{"compound": "LuHCl", "system": "C substitutional on H (CH) in a sheet, 1 in 8", "method": "r²SCAN+rVV10", "remark": "doubtful", "work function [eV]": 3.85}
{"compound": "AgGa4Al3(010) surface", "space_group": "C2/m", "system": "4.3 Å film", "method": "hybrid DFT (HSE06)", "work function [eV]": 4.44}